DFT results

Formula, Symmetry, Theory, Renormalized Coulomb parameter μ* at a phonon frequency of 25 meV
intermetallic Zr2V3Ni, P63/mmc, "a calculation of the electrons' pair interaction (RPA screening on LDA's bands, with Morel-Anderson retardation)", 0.10
Ta4CoC2 (tantalum cobalt carbide), Cmcm, "a calculation of the electrons' pair interaction (RPA screening on LDA's bands, with Morel-Anderson retardation)", 0.12
ZrMoGe (zirconium molybdenum germanide), Pnma, "a calculation of the electrons' pair interaction (RPA screening on LDA's bands, with Morel-Anderson retardation)", 0.09
Ga4Se3S2, C2/m, "a calculation of the electrons' pair interaction (RPA screening on LDA's bands, with Morel-Anderson retardation)", 0.08
Y4BiTe3 (yttrium bismuth telluride), Pm-3m, "a calculation of the electrons' pair interaction (RPA screening on LDA's bands, with Morel-Anderson retardation)", 0.10